Ta4Ru5In in P4/mmm; DFT-r2SCAN; plasma frequency: 3.78 eV; rms Fermi velocity: 3.40 ×10⁵ m/s; resistivity times mean free path: 13.0 ×10⁻¹⁶ Ω m²; lowest plasma frequency: 1.15 eV; highest plasma frequency: 4.56 eV; resistivity times mean free path along best axis: 9.04 ×10⁻¹⁶ Ω m²
ordered CoGe₀.₅Si₀.₅ in P2₁, No. 4; DFT-r2SCAN; permittivity at 633 nm (ε1): 14; permittivity at 633 nm (ε2): 21
Ir₉NiW₂ in P4/mmm, No. 123, Ir-193 Mossbauer data; DFT-r2SCAN; mean isomer shift against Ir metal: 0.40 mm/s
Au₂InSr₅ in I4/mcm, No. 140; DFT-r2SCAN; shear modulus: 12.5 GPa; Young's modulus: 32.8 GPa; Poisson ratio: 0.31; density: 5.58 g/cm³; hydrostatic bulk modulus: 29.1 GPa; universal anisotropy index: 0.38
Tb2GeB2O8 in Pbcn; DFT-r2SCAN (remark: 4f levels left out); computed least direct gap: 5.61 eV
Ba2GdUO6 in Fm-3m; DFT-HSE06; computed least direct gap: 3.91 eV
HfZrO4 in I41md; DFT-r2SCAN; bulk over shear modulus: 2.13; longitudinal sound speed: 7.02 km/s; transverse sound speed: 3.77 km/s; mean sound speed: 4.21 km/s; Debye temperature: 537 K; minimum lattice thermal conductivity: 1.5 W/(m K)
B₂In₅Ir₆ in P-62m, No. 189; DFT-r2SCAN; shear modulus: 73.4 GPa; Young's modulus: 193 GPa; Poisson ratio: 0.32; density: 13.5 g/cm³; hydrostatic bulk modulus: 174 GPa; universal anisotropy index: 0.20